{"formula": "wurtzite GaN", "sg": "P6_3mc", "case": "defect pair of germanium at the gallium position and cadmium at the gallium position, charge +1, spin 1/2, about C1 symmetry, nucleus: Ga with 4 N at 1.93 to 1.97 Å, 5.16 Å from the atom with the most spin", "xc": "DD-PBE0 on HSE06 geometries", "remark": "the isotropic part lacks core polarization", "gallium-69 contact hyperfine constant [MHz]": -20.2, "anisotropic part (A∥ − a_iso)/2 of the ⁶⁹Ga hyperfine interaction [MHz]": 2.80}